DFT results

Compound & Space group & System & Method & IP [eV] \\
\hline
Al$_{2}$InGaO$_{6}$ (10$\bar{1}$0) surface & P$\bar{3}$m1, No. 164 & 10.9 Å film & HSE06@PBE & 7.10 \\